Computed values

C12H12CuN10O6 (space group P-1); r²SCAN+rVV10; elastic constant C11: 20.1 GPa; elastic constant C12: 13.2 GPa; elastic constant C13: 14.2 GPa; elastic constant C22: 29.3 GPa; elastic constant C23: 9.3 GPa; elastic constant C33: 27.8 GPa
tetragonal Cu4 Ga3 La2 Si1 (space group #115); DFT-r2SCAN; D(E_F): 0.48 per eV per atom
TiTaNbRh (space group F-43m); DFT-r2SCAN; ħω_p (intraband, unscreened): 4.64 eV; lowest plasmon energy: 10.65 eV; −ε′/ε″ (633 nm): 0.21; absorptance averaged over the solar spectrum in the opaque limit: 32 %; luminous transmittance of a 10 nm thick film: 11 %; average interband dielectric loss factor ε″ over the 800–2500 nm band: 66
tetragonal Al3 Nb1 Rh2 (space group #123); DFT-r2SCAN; niobium 4d density of states at the Fermi energy per eV per niobium atom: 0.79; rhodium 4d density of states at the Fermi energy per eV per rhodium atom: 0.46; aluminum 3p density of states at the Fermi energy per eV per aluminum atom: 0.16
Ba3Sr2Au4 (space group C2/m); DFT-r2SCAN; ħω_p (intraband, unscreened): 2.56 eV; smallest principal value of unscreened ħω_p: 2.42 eV; lowest plasmon energy: 3.11 eV; transparency bandwidth above the plasmon resonance: 0.49 eV; −ε′/ε″ (633 nm): 1.1; absorptance averaged over the solar spectrum in the opaque limit: 36 %
orthorhombic Ga3 Zn2 Zr1 (space group #65); DFT-r2SCAN; G: 55.3 GPa; Young's modulus E: 140 GPa; transverse contraction ratio: 0.27; mass per unit volume: 7.36 g cm⁻³; K: 101 GPa; universal anisotropy index A^U: 0.10
monoclinic La1 Mn7 O12 (space group #12); DFT-HSE06; calculated smallest valence-to-conduction band separation at the same k-point: 0.73 eV
monoclinic lanthanum oxycarbonate (La2O2(CO3)) (space group #15); DFT-r2SCAN; r2SCAN band gap before spin-orbit correction: 4.35 eV
monoclinic Co4 Fe3 V2 (space group #12); DFT-r2SCAN; plasma frequency: 3.66 eV; RMS Fermi velocity: 2.79 ×10⁵ m/s; electrical resistivity times electron MFP: 11.3 ×10⁻¹⁶ Ω m²; smallest intraband plasma frequency: 3.12 eV; max. plasma freq.: 4.01 eV; best-axis ρλ: 9.63 ×10⁻¹⁶ Ω m²
Hf5Zr3 (space group Pmm2); DFT-r2SCAN; reflectivity at 450 nm: 58 %; reflectivity at 550 nm: 61 %; reflectivity at 633 nm: 58 %; reflectivity at 650 nm: 57 %
monoclinic Cl1 Ho1 I2 (space group #12); r²SCAN+rVV10 (remark: 4f levels left out); calculated smallest valence-to-conduction band separation at the same k-point: 3.34 eV; calculated band gap with SOC: 3.08 eV; calculated minimum direct band gap with spin-orbit coupling: 3.19 eV
monoclinic nickel metavanadate (NiV2O6) (space group #15); r²SCAN+U; absolute difference between majority- and minority-spin VBM energies: 0.09 eV; opposite-spin conduction band edge above the CBM: 0.01 eV
tetragonal Am1 F8 Fr3 (space group #139); DFT-r2SCAN; m_h (∥ ab): 26 mₑ; hole effective mass along the c axis: 6.0 mₑ
rhombohedral Cr1 Ni1 Te3 (space group #148); DFT-r2SCAN; magnetization M: 0.8 μB/atom
orthorhombic C3H10N2TeZn (space group #57); r²SCAN+rVV10 shifted to the HSE06 gap; threshold energy for direct absorption of 1 per micrometer: 4.35 eV; calculated E_onset − E_g: 0.08 eV; threshold energy for direct absorption of 10 per micrometer: 4.81 eV; 589 nm absorption coefficient due to k-conserving transitions: 0.00 per μm; ideal solar cell efficiency for a 0.5 μm thick absorber with direct absorption only: 0.0 %
trigonal Al4 C3 O1 Ti8 (space group #164); DFT-r2SCAN; number of electrons in occupied 3d states per Ti atom: 2.8; DOS-weighted average of E − E_F over occupied Ti 3d states: -2.14 eV; number of electrons in occupied 3p states per Al atom: 2.4; DOS-weighted average of E − E_F over occupied Al 3p states: -2.69 eV; number of electrons in occupied 2p states per C atom: 3.3; DOS-weighted average of E − E_F over occupied C 2p states: -3.42 eV